Relaxed structures from a DFT study of Al(hfac)Cl adsorbed on Al/Cu-terminated η2-CuAl(001) (axes b < c < a)

They can include metastable forms and reference structures, such as a clean host or a free molecule. Learned potentials proposed many of the starting structures, and made any amorphous part.

A slab (Al73C5ClCu66F6HO2), relaxed in rev-vdW-DF2 with the first 96 atoms held:
154
Lattice="12.7364 0 0 -3.9308 11.6078 0 0 0 30" pbc="T T F"
Al 2.988 1.012 6
Al 9.356 1.012 6
Cu 0.957 2.48 6.026
Cu 7.325 2.48 6.026
Al 1.677 4.881 6
Al 8.045 4.881 6
Cu -0.354 6.35 6.026
Cu 6.015 6.35 6.026
Al 0.367 8.75 6
Al 6.735 8.75 6
Cu -1.664 10.219 6.026
Cu 4.704 10.219 6.026
Al 0.236 0.08 6.053
Al 6.604 0.08 6.053
Al -1.074 3.949 6.053
Al 5.294 3.949 6.053
Al -2.385 7.819 6.053
Al 3.984 7.819 6.053
Cu 3.058 3.192 7.314
Cu 9.426 3.192 7.314
Cu 1.748 7.061 7.314
Cu 8.116 7.061 7.314
Cu 0.438 10.931 7.314
Cu 6.806 10.931 7.314
Cu 5.284 1.789 7.399
Cu 11.652 1.789 7.399
Cu 3.973 5.659 7.399
Cu 10.341 5.659 7.399
Cu 2.663 9.528 7.399
Cu 9.031 9.528 7.399
Al 0.909 2.464 8.638
Al 7.277 2.464 8.638
Al -0.401 6.334 8.638
Al 5.967 6.334 8.638
Al -1.711 10.203 8.638
Al 4.657 10.203 8.638
Al 3.487 1.181 8.86
Al 9.855 1.181 8.86
Al 2.177 5.05 8.86
Al 8.545 5.05 8.86
Al 0.866 8.919 8.86
Al 7.235 8.919 8.86
Al 4.754 3.767 9.083
Al 11.123 3.767 9.083
Al 3.444 7.636 9.083
Al 9.812 7.636 9.083
Al 2.134 11.505 9.083
Al 8.502 11.505 9.083
Cu 1.69 0.572 10.321
Cu 8.059 0.572 10.321
Cu 0.38 4.442 10.321
Cu 6.748 4.442 10.321
Cu -0.93 8.311 10.321
Cu 5.438 8.311 10.321
Cu 2.605 3.039 10.406
Cu 8.974 3.039 10.406
Cu 1.295 6.908 10.406
Cu 7.663 6.908 10.406
Cu -0.015 10.777 10.406
Cu 6.353 10.777 10.406
Al 3.986 1.35 11.72
Al 10.354 1.35 11.72
Al 0.37 2.282 11.668
Al 6.738 2.282 11.668
Cu 4.707 3.75 11.694
Cu 11.075 3.75 11.694
Al 2.676 5.219 11.72
Al 9.044 5.219 11.72
Al -0.941 6.151 11.668
Al 5.427 6.151 11.668
Cu 3.397 7.62 11.694
Cu 9.765 7.62 11.694
Al 1.366 9.088 11.72
Al 7.734 9.088 11.72
Al -2.251 10.02 11.668
Al 4.117 10.02 11.668
Cu 2.086 11.489 11.694
Cu 8.455 11.489 11.694
Cu 1.75 0.593 12.982
Cu 8.119 0.593 12.982
Cu 0.44 4.462 12.982
Cu 6.808 4.462 12.982
Cu -0.87 8.331 12.982
Cu 5.498 8.331 12.982
Cu 2.666 3.059 13.067
Cu 9.034 3.059 13.067
Cu 1.355 6.928 13.067
Cu 7.723 6.928 13.067
Cu 0.045 10.798 13.067
Cu 6.413 10.798 13.067
Al 4.659 3.734 14.305
Al 11.028 3.734 14.305
Al 3.349 7.604 14.305
Al 9.717 7.604 14.305
Al 2.039 11.473 14.305
Al 8.407 11.473 14.305
Al 0.844 2.445 14.547
Al -0.463 6.311 14.54
Al 5.908 6.288 14.541
Al -1.766 10.186 14.541
Al 7.219 2.426 14.553
Al 4.626 10.221 14.582
Al 8.504 5.014 14.748
Al 0.823 8.895 14.719
Al 7.206 8.906 14.738
Al 3.428 1.163 14.772
Al 9.782 1.181 14.788
Al 2.134 5.038 14.767
Cu 5.017 8.154 16.031
Cu 2.819 9.56 16.031
Cu 9.193 9.59 16.04
Cu 11.801 1.818 16.091
Cu 5.43 1.87 16.094
Cu 6.285 4.295 16.149
Cu 10.504 5.698 16.076
Cu 4.125 5.774 16.134
Cu 1.223 0.436 16.178
Cu 7.584 0.364 16.235
Cu -0.077 4.287 16.172
Cu -1.424 8.144 16.167
Al 10.346 3.467 17.137
Al 1.369 11.249 17.129
Cu 8.396 4.981 17.242
Al 9.035 7.367 17.163
Cu 0.68 8.891 17.177
Cu 7.117 8.864 17.222
Al 7.71 11.207 17.183
Cu 9.673 1.034 17.313
Cu 3.341 1.164 17.287
Al 7.699 2.593 17.313
Al 1.392 2.663 17.3
Al 4.083 3.585 17.326
Cu 2.051 5.059 17.275
Al 0.099 6.515 17.267
Al -1.297 10.366 17.306
Al 6.355 6.442 17.406
Al 2.786 7.529 17.485
Al 4.925 10.169 17.555
O 4.633 9.134 19.191
O 5.927 6.659 19.263
F 4.866 3.842 19.366
C 3.469 8.294 19.417
Al 6.367 8.49 19.42
F 2.304 10.367 19.736
C 4.798 6.221 19.933
C 3.692 6.987 20.04
C 2.503 9.117 20.254
F 1.29 8.517 20.358
C 4.888 4.847 20.466
H 2.836 6.571 20.575
F 6.04 4.566 21.073
F 3.862 4.492 21.237
Cl 7.106 8.836 21.372
F 2.956 9.315 21.52

A slab (Al73C5ClCu66F6HO2), relaxed in rev-vdW-DF2 with the first 96 atoms held:
154
Lattice="12.7364 0 0 -3.9308 11.6078 0 0 0 30" pbc="T T F"
Al 2.988 1.012 6
Al 9.356 1.012 6
Cu 0.957 2.48 6.026
Cu 7.325 2.48 6.026
Al 1.677 4.881 6
Al 8.045 4.881 6
Cu -0.354 6.35 6.026
Cu 6.015 6.35 6.026
Al 0.367 8.75 6
Al 6.735 8.75 6
Cu -1.664 10.219 6.026
Cu 4.704 10.219 6.026
Al 0.236 0.08 6.053
Al 6.604 0.08 6.053
Al -1.074 3.949 6.053
Al 5.294 3.949 6.053
Al -2.385 7.819 6.053
Al 3.984 7.819 6.053
Cu 3.058 3.192 7.314
Cu 9.426 3.192 7.314
Cu 1.748 7.061 7.314
Cu 8.116 7.061 7.314
Cu 0.438 10.931 7.314
Cu 6.806 10.931 7.314
Cu 5.284 1.789 7.399
Cu 11.652 1.789 7.399
Cu 3.973 5.659 7.399
Cu 10.341 5.659 7.399
Cu 2.663 9.528 7.399
Cu 9.031 9.528 7.399
Al 0.909 2.464 8.638
Al 7.277 2.464 8.638
Al -0.401 6.334 8.638
Al 5.967 6.334 8.638
Al -1.711 10.203 8.638
Al 4.657 10.203 8.638
Al 3.487 1.181 8.86
Al 9.855 1.181 8.86
Al 2.177 5.05 8.86
Al 8.545 5.05 8.86
Al 0.866 8.919 8.86
Al 7.235 8.919 8.86
Al 4.754 3.767 9.083
Al 11.123 3.767 9.083
Al 3.444 7.636 9.083
Al 9.812 7.636 9.083
Al 2.134 11.505 9.083
Al 8.502 11.505 9.083
Cu 1.69 0.572 10.321
Cu 8.059 0.572 10.321
Cu 0.38 4.442 10.321
Cu 6.748 4.442 10.321
Cu -0.93 8.311 10.321
Cu 5.438 8.311 10.321
Cu 2.605 3.039 10.406
Cu 8.974 3.039 10.406
Cu 1.295 6.908 10.406
Cu 7.663 6.908 10.406
Cu -0.015 10.777 10.406
Cu 6.353 10.777 10.406
Al 3.986 1.35 11.72
Al 10.354 1.35 11.72
Al 0.37 2.282 11.668
Al 6.738 2.282 11.668
Cu 4.707 3.75 11.694
Cu 11.075 3.75 11.694
Al 2.676 5.219 11.72
Al 9.044 5.219 11.72
Al -0.941 6.151 11.668
Al 5.427 6.151 11.668
Cu 3.397 7.62 11.694
Cu 9.765 7.62 11.694
Al 1.366 9.088 11.72
Al 7.734 9.088 11.72
Al -2.251 10.02 11.668
Al 4.117 10.02 11.668
Cu 2.086 11.489 11.694
Cu 8.455 11.489 11.694
Cu 1.75 0.593 12.982
Cu 8.119 0.593 12.982
Cu 0.44 4.462 12.982
Cu 6.808 4.462 12.982
Cu -0.87 8.331 12.982
Cu 5.498 8.331 12.982
Cu 2.666 3.059 13.067
Cu 9.034 3.059 13.067
Cu 1.355 6.928 13.067
Cu 7.723 6.928 13.067
Cu 0.045 10.798 13.067
Cu 6.413 10.798 13.067
Al 4.659 3.734 14.305
Al 11.028 3.734 14.305
Al 3.349 7.604 14.305
Al 9.717 7.604 14.305
Al 2.039 11.473 14.305
Al 8.407 11.473 14.305
Al 0.846 2.444 14.546
Al -0.47 6.312 14.547
Al -1.762 10.176 14.54
Al 7.213 2.456 14.555
Al 5.951 6.3 14.582
Al 4.589 10.206 14.556
Al 9.799 1.182 14.748
Al 2.126 5.042 14.718
Al 7.208 8.912 14.732
Al 3.423 1.163 14.774
Al 8.484 5.006 14.788
Al 0.824 8.897 14.778
Cu 4.111 5.729 16.03
Cu 5.01 8.176 16.036
Cu 9.203 9.579 16.041
Cu 5.441 1.832 16.081
Cu 11.802 1.839 16.076
Cu 10.47 5.73 16.092
Cu 2.861 9.51 16.145
Cu 1.227 0.4 16.177
Cu 7.592 0.398 16.171
Cu -0.124 4.278 16.169
Cu 6.243 4.316 16.233
Cu -1.383 8.143 16.179
Al 3.983 3.51 17.131
Al 10.309 3.522 17.131
Cu 9.689 1.132 17.243
Cu 2.005 4.964 17.177
Al 9.002 7.389 17.184
Cu 7.107 8.884 17.209
Al 1.418 11.227 17.186
Al 7.717 11.234 17.165
Cu 3.343 1.109 17.287
Al 1.33 2.593 17.309
Al 7.682 2.612 17.323
Cu 8.307 5.052 17.312
Al 0.104 6.49 17.279
Cu 0.769 8.829 17.294
Al -1.245 10.326 17.31
Al 5.018 10.337 17.446
Al 2.874 7.316 17.525
Al 6.162 6.512 17.555
O 5.332 7.14 19.197
O 4.876 9.885 19.3
C 3.887 7.115 19.427
Al 6.33 8.696 19.421
F 4.215 4.75 19.704
F 6.545 0.009 19.767
C 3.756 9.549 20.044
C 3.327 8.28 20.14
C 3.628 5.861 20.248
F 2.299 5.606 20.363
H 2.436 8.089 20.741
C 3.099 10.717 20.71
Cl 7.212 8.848 21.335
F 4.123 5.952 21.509
F 2.049 10.352 21.468
F 3.958 11.424 21.472

A slab (Al73C5ClCu66F6HO2), relaxed in rev-vdW-DF2 with the first 96 atoms held:
154
Lattice="12.7364 0 0 -3.9308 11.6078 0 0 0 30" pbc="T T F"
Al 2.988 1.012 6
Al 9.356 1.012 6
Cu 0.957 2.48 6.026
Cu 7.325 2.48 6.026
Al 1.677 4.881 6
Al 8.045 4.881 6
Cu -0.354 6.35 6.026
Cu 6.015 6.35 6.026
Al 0.367 8.75 6
Al 6.735 8.75 6
Cu -1.664 10.219 6.026
Cu 4.704 10.219 6.026
Al 0.236 0.08 6.053
Al 6.604 0.08 6.053
Al -1.074 3.949 6.053
Al 5.294 3.949 6.053
Al -2.385 7.819 6.053
Al 3.984 7.819 6.053
Cu 3.058 3.192 7.314
Cu 9.426 3.192 7.314
Cu 1.748 7.061 7.314
Cu 8.116 7.061 7.314
Cu 0.438 10.931 7.314
Cu 6.806 10.931 7.314
Cu 5.284 1.789 7.399
Cu 11.652 1.789 7.399
Cu 3.973 5.659 7.399
Cu 10.341 5.659 7.399
Cu 2.663 9.528 7.399
Cu 9.031 9.528 7.399
Al 0.909 2.464 8.638
Al 7.277 2.464 8.638
Al -0.401 6.334 8.638
Al 5.967 6.334 8.638
Al -1.711 10.203 8.638
Al 4.657 10.203 8.638
Al 3.487 1.181 8.86
Al 9.855 1.181 8.86
Al 2.177 5.05 8.86
Al 8.545 5.05 8.86
Al 0.866 8.919 8.86
Al 7.235 8.919 8.86
Al 4.754 3.767 9.083
Al 11.123 3.767 9.083
Al 3.444 7.636 9.083
Al 9.812 7.636 9.083
Al 2.134 11.505 9.083
Al 8.502 11.505 9.083
Cu 1.69 0.572 10.321
Cu 8.059 0.572 10.321
Cu 0.38 4.442 10.321
Cu 6.748 4.442 10.321
Cu -0.93 8.311 10.321
Cu 5.438 8.311 10.321
Cu 2.605 3.039 10.406
Cu 8.974 3.039 10.406
Cu 1.295 6.908 10.406
Cu 7.663 6.908 10.406
Cu -0.015 10.777 10.406
Cu 6.353 10.777 10.406
Al 3.986 1.35 11.72
Al 10.354 1.35 11.72
Al 0.37 2.282 11.668
Al 6.738 2.282 11.668
Cu 4.707 3.75 11.694
Cu 11.075 3.75 11.694
Al 2.676 5.219 11.72
Al 9.044 5.219 11.72
Al -0.941 6.151 11.668
Al 5.427 6.151 11.668
Cu 3.397 7.62 11.694
Cu 9.765 7.62 11.694
Al 1.366 9.088 11.72
Al 7.734 9.088 11.72
Al -2.251 10.02 11.668
Al 4.117 10.02 11.668
Cu 2.086 11.489 11.694
Cu 8.455 11.489 11.694
Cu 1.75 0.593 12.982
Cu 8.119 0.593 12.982
Cu 0.44 4.462 12.982
Cu 6.808 4.462 12.982
Cu -0.87 8.331 12.982
Cu 5.498 8.331 12.982
Cu 2.666 3.059 13.067
Cu 9.034 3.059 13.067
Cu 1.355 6.928 13.067
Cu 7.723 6.928 13.067
Cu 0.045 10.798 13.067
Cu 6.413 10.798 13.067
Al 4.659 3.734 14.305
Al 11.028 3.734 14.305
Al 3.349 7.604 14.305
Al 9.717 7.604 14.305
Al 2.039 11.473 14.305
Al 8.407 11.473 14.305
Al 0.842 2.445 14.548
Al -0.464 6.311 14.543
Al -1.766 10.184 14.542
Al 7.223 2.429 14.555
Al 5.915 6.288 14.555
Al 4.625 10.22 14.583
Al 0.823 8.895 14.717
Al 7.206 8.907 14.731
Al 3.423 1.162 14.774
Al 9.783 1.181 14.786
Al 2.131 5.036 14.779
Al 8.502 5.013 14.751
Cu 5.015 8.155 16.035
Cu 2.817 9.555 16.031
Cu 9.191 9.588 16.037
Cu 5.435 1.849 16.08
Cu 11.799 1.819 16.093
Cu 10.5 5.698 16.078
Cu 4.119 5.79 16.144
Cu 1.217 0.427 16.178
Cu 7.583 0.364 16.233
Cu -0.081 4.289 16.177
Cu 6.275 4.295 16.169
Cu -1.426 8.139 16.168
Al 10.338 3.469 17.137
Al 1.369 11.238 17.135
Al 4.019 3.548 17.184
Cu 8.387 4.984 17.246
Al 9.025 7.367 17.16
Cu 0.679 8.884 17.175
Cu 7.111 8.865 17.207
Al 7.704 11.205 17.184
Cu 9.67 1.038 17.31
Cu 3.331 1.146 17.289
Al 1.357 2.646 17.315
Al 7.691 2.591 17.323
Cu 2.045 5.058 17.295
Al 0.098 6.515 17.273
Al -1.302 10.355 17.309
Al 6.339 6.442 17.447
Al 2.797 7.541 17.523
Al 4.92 10.176 17.552
O 4.642 9.173 19.194
O 5.952 6.716 19.301
C 3.48 8.313 19.425
Al 6.381 8.545 19.42
F 2.303 10.39 19.705
F 5.219 3.969 19.767
C 4.858 6.302 20.044
C 3.746 7.048 20.138
C 2.51 9.15 20.247
F 1.299 8.546 20.358
C 5.044 4.975 20.709
H 2.923 6.655 20.739
Cl 7.177 8.963 21.332
F 3.982 4.624 21.457
F 6.148 4.938 21.483
F 2.957 9.376 21.509

A slab (Al73C5ClCu66F6HO2), relaxed in rev-vdW-DF2 with the first 96 atoms held:
154
Lattice="12.7364 0 0 -3.9308 11.6078 0 0 0 30" pbc="T T F"
Al 2.988 1.012 6
Al 9.356 1.012 6
Cu 0.957 2.48 6.026
Cu 7.325 2.48 6.026
Al 1.677 4.881 6
Al 8.045 4.881 6
Cu -0.354 6.35 6.026
Cu 6.015 6.35 6.026
Al 0.367 8.75 6
Al 6.735 8.75 6
Cu -1.664 10.219 6.026
Cu 4.704 10.219 6.026
Al 0.236 0.08 6.053
Al 6.604 0.08 6.053
Al -1.074 3.949 6.053
Al 5.294 3.949 6.053
Al -2.385 7.819 6.053
Al 3.984 7.819 6.053
Cu 3.058 3.192 7.314
Cu 9.426 3.192 7.314
Cu 1.748 7.061 7.314
Cu 8.116 7.061 7.314
Cu 0.438 10.931 7.314
Cu 6.806 10.931 7.314
Cu 5.284 1.789 7.399
Cu 11.652 1.789 7.399
Cu 3.973 5.659 7.399
Cu 10.341 5.659 7.399
Cu 2.663 9.528 7.399
Cu 9.031 9.528 7.399
Al 0.909 2.464 8.638
Al 7.277 2.464 8.638
Al -0.401 6.334 8.638
Al 5.967 6.334 8.638
Al -1.711 10.203 8.638
Al 4.657 10.203 8.638
Al 3.487 1.181 8.86
Al 9.855 1.181 8.86
Al 2.177 5.05 8.86
Al 8.545 5.05 8.86
Al 0.866 8.919 8.86
Al 7.235 8.919 8.86
Al 4.754 3.767 9.083
Al 11.123 3.767 9.083
Al 3.444 7.636 9.083
Al 9.812 7.636 9.083
Al 2.134 11.505 9.083
Al 8.502 11.505 9.083
Cu 1.69 0.572 10.321
Cu 8.059 0.572 10.321
Cu 0.38 4.442 10.321
Cu 6.748 4.442 10.321
Cu -0.93 8.311 10.321
Cu 5.438 8.311 10.321
Cu 2.605 3.039 10.406
Cu 8.974 3.039 10.406
Cu 1.295 6.908 10.406
Cu 7.663 6.908 10.406
Cu -0.015 10.777 10.406
Cu 6.353 10.777 10.406
Al 3.986 1.35 11.72
Al 10.354 1.35 11.72
Al 0.37 2.282 11.668
Al 6.738 2.282 11.668
Cu 4.707 3.75 11.694
Cu 11.075 3.75 11.694
Al 2.676 5.219 11.72
Al 9.044 5.219 11.72
Al -0.941 6.151 11.668
Al 5.427 6.151 11.668
Cu 3.397 7.62 11.694
Cu 9.765 7.62 11.694
Al 1.366 9.088 11.72
Al 7.734 9.088 11.72
Al -2.251 10.02 11.668
Al 4.117 10.02 11.668
Cu 2.086 11.489 11.694
Cu 8.455 11.489 11.694
Cu 1.75 0.593 12.982
Cu 8.119 0.593 12.982
Cu 0.44 4.462 12.982
Cu 6.808 4.462 12.982
Cu -0.87 8.331 12.982
Cu 5.498 8.331 12.982
Cu 2.666 3.059 13.067
Cu 9.034 3.059 13.067
Cu 1.355 6.928 13.067
Cu 7.723 6.928 13.067
Cu 0.045 10.798 13.067
Cu 6.413 10.798 13.067
Al 4.659 3.734 14.305
Al 11.028 3.734 14.305
Al 3.349 7.604 14.305
Al 9.717 7.604 14.305
Al 2.039 11.473 14.305
Al 8.407 11.473 14.305
Al 0.844 2.447 14.532
Al 7.221 2.442 14.542
Al 5.91 6.309 14.518
Al -1.748 10.176 14.544
Al 4.572 10.198 14.519
Al -0.459 6.311 14.559
Al 3.445 1.172 14.745
Al 2.124 5.04 14.724
Al 7.219 8.936 14.7
Al 9.805 1.151 14.771
Al 8.482 5.008 14.827
Al 0.822 8.896 14.804
Cu 4.128 5.696 16
Cu 5.022 8.198 16.019
Cu 5.453 1.862 16.087
Cu 11.809 1.863 16.076
Cu 6.286 4.321 16.1
Cu 10.472 5.717 16.103
Cu 2.868 9.511 16.145
Cu 9.233 9.586 16.066
Cu 1.25 0.416 16.156
Cu 7.604 0.41 16.155
Cu -0.091 4.29 16.184
Cu -1.353 8.126 16.21
Cu 3.376 1.107 17.234
Al 1.432 2.629 17.241
Al 10.338 3.534 17.179
Cu 2.083 4.985 17.202
Al 9.038 7.386 17.194
Cu 7.126 8.945 17.166
Al 1.435 11.235 17.164
Al 7.784 11.287 17.165
Cu 9.705 1.147 17.283
Al 7.692 2.603 17.325
Al 0.176 6.486 17.293
Al 6.329 6.639 17.309
Cu 0.832 8.815 17.347
Al -1.21 10.326 17.296
Al 5.11 10.351 17.266
Al 4.129 3.535 17.379
Cu 8.274 5.019 17.44
Al 3.07 7.331 17.607
O 5.614 6.382 19.004
O 4.801 3.851 19.152
Al 6.476 4.728 19.253
C 4.267 6.804 19.393
F 5.103 9.023 19.821
C 3.843 4.398 20.014
C 3.568 5.712 20.1
F 2.657 2.335 20.22
C 4.422 7.97 20.365
F 3.197 8.435 20.731
H 2.783 6.006 20.798
C 3.209 3.373 20.921
Cl 7.213 4.423 21.211
F 5.087 7.644 21.499
F 4.126 2.824 21.748
F 2.227 3.91 21.675
